{"formula": "Sc2Pd9Pt", "sg": "P4/mmm", "xc": "r²SCAN", "400–700 nm absorption cross section per volume of a sphere in water in the small-particle limit [μm²/μm³]": 12, "700–1350 nm absorption cross section per volume of a sphere in water in the small-particle limit [μm²/μm³]": 5.0}
{"formula": "TaIr4Al3", "sg": "P4/mmm", "xc": "r²SCAN", "400–700 nm absorption cross section per volume of a sphere in water in the small-particle limit [μm²/μm³]": 13, "700–1350 nm absorption cross section per volume of a sphere in water in the small-particle limit [μm²/μm³]": 8.1}
{"formula": "CuPdSrSb2", "sg": "P4/nmm", "xc": "r²SCAN", "400–700 nm absorption cross section per volume of a sphere in water in the small-particle limit [μm²/μm³]": 18, "700–1350 nm absorption cross section per volume of a sphere in water in the small-particle limit [μm²/μm³]": 11}
{"formula": "AgRh2Si", "sg": "P4/mmm", "xc": "r²SCAN", "400–700 nm absorption cross section per volume of a sphere in water in the small-particle limit [μm²/μm³]": 17, "700–1350 nm absorption cross section per volume of a sphere in water in the small-particle limit [μm²/μm³]": 5.8}
{"formula": "Mg2RuSi2", "sg": "C2/m", "xc": "r²SCAN", "400–700 nm absorption cross section per volume of a sphere in water in the small-particle limit [μm²/μm³]": 15, "700–1350 nm absorption cross section per volume of a sphere in water in the small-particle limit [μm²/μm³]": 7.3}
{"formula": "In3Rh4Mn", "sg": "P4/mmm", "xc": "r²SCAN", "400–700 nm absorption cross section per volume of a sphere in water in the small-particle limit [μm²/μm³]": 16, "700–1350 nm absorption cross section per volume of a sphere in water in the small-particle limit [μm²/μm³]": 5.6}
{"formula": "Ag2LaCa", "sg": "P4/mmm", "xc": "r²SCAN", "400–700 nm absorption cross section per volume of a sphere in water in the small-particle limit [μm²/μm³]": 33, "700–1350 nm absorption cross section per volume of a sphere in water in the small-particle limit [μm²/μm³]": 8.6}
{"formula": "Al2Ni8P", "sg": "Immm", "xc": "r²SCAN", "400–700 nm absorption cross section per volume of a sphere in water in the small-particle limit [μm²/μm³]": 21, "700–1350 nm absorption cross section per volume of a sphere in water in the small-particle limit [μm²/μm³]": 4.6}